DFT results

DFT-PBEsol gives Ta4NiCo (I422) (+1.5% uniaxial strain along [001], other dimensions held) a density of states within about 0.2 eV of the Fermi level of 0.951 states/eV per atom, an energy relative to the unstrained cell of 4.291 meV/atom and a uniaxial stress, positive in tension of 5.881 GPa. HISS gives Nb3B4 (Immm) a density of states within about 0.2 eV of the Fermi level of 0.236 states/eV per atom. optB86b-vdW gives Ba2IrNiO6 (Fm-3m) a density of states within about 0.2 eV of the Fermi level of 0.328 states/eV per atom, a spin polarisation near the Fermi level of 57.44 % and a largest spin moment on one atom of 1.645 μB. DFT-r2SCAN predicts that NbRu3B (Pm-3m) has a density of states within about 0.2 eV of the Fermi level of 0.287 states/eV per atom. DFT-r2SCAN gives LaCoZn (P-6m2) (fixed LaIrZn cell) (remark: doubtful: the cells may be in different spin or electronic states, so their differences needn't come from the stated change) a density of states within about 0.2 eV of the Fermi level of 1.040 states/eV per atom and a mean Fermi velocity of 2.766 10⁵ m/s. optPBE-vdW gives Y2PdAg (P4/mmm) (+2% biaxial strain parallel to (110)) a density of states within about 0.2 eV of the Fermi level of 0.797 states/eV per atom and a mean in-plane stress, positive in tension of 2.050 GPa. SG4 predicts that SrCu2SiAs (I4mm) (fixed SrPd2SiAs cell) has a density of states within about 0.2 eV of the Fermi level of 0.267 states/eV per atom. SOGGA11 predicts that Ga2SbB2P5 (Cm) (on the lattice of Ga2AlB2P5) has a density of states within about 0.2 eV of the Fermi level of 0.257 states/eV per atom.